First-principles data

Crystal; Symmetry; Method; Result
triclinic CdH4; P1, no. 1; r²SCAN+rVV10; "NN H–H separation 0.75 angstrom; NN Cd–Cd separation 2.87 angstrom"
tetragonal GaMg4Ba2Ge3; P-4m2, no. 115; r2SCAN; density of states at the Fermi level 0.45 per eV per atom